Formula & Space group & Method & Static dielectric constant & observed \\
\hline
triclinic CoCuP2O7 & P1 & r²SCAN+U and HSE06 & 10 & - \\
AgVP2O7 & P21/c & r²SCAN+U and HSE06 & 9 & - \\
Ca5Ta4O15 & P-3c1 & r2SCAN meta-GGA & 34 & - \\
MgSO4 & Pnma & r2SCAN meta-GGA & 8 & MgSO4 (phase not stated): static permittivity 8.2 (298 K) \\